Calculated properties

formula  space group  theory  result
Ca3Ga2Si2  C2/m  DFT-r2SCAN  mean Bader basin volume (Ca) 15.1 Å³; mean Bader basin volume (Ga) 26.5 Å³; mean Bader basin volume (Si) 33.7 Å³
Ti4Ta2Ge3C3  C2/c  DFT-r2SCAN  mean Bader basin volume (Ti) 9.2 Å³; mean Bader basin volume (Ta) 13.3 Å³; mean Bader basin volume (Ge) 20.5 Å³; mean Bader basin volume (C) 12.4 Å³
Sc2RuCu  P4/mmm  DFT-r2SCAN  mean Bader basin volume (Sc) 10.7 Å³; mean Bader basin volume (Ru) 24.9 Å³; mean Bader basin volume (Cu) 19.9 Å³
NaTiSe2  R-3m  DFT-r2SCAN  mean Bader basin volume (Na) 9.2 Å³; mean Bader basin volume (Ti) 10.6 Å³; mean Bader basin volume (Se) 32.5 Å³